Calculated properties

* orthorhombic Sb2Se3, Li_i: r2SCAN+rVV10 (remark: this charge state isn't settled) lithium Bader net charge at a total defect charge of -1 0.87 e
* InAl3P4 (P-43m), Li on In's site, an ordered alloy: r2SCAN (remark: this charge state isn't settled) lithium Bader net charge at a total defect charge of 0 0.86 e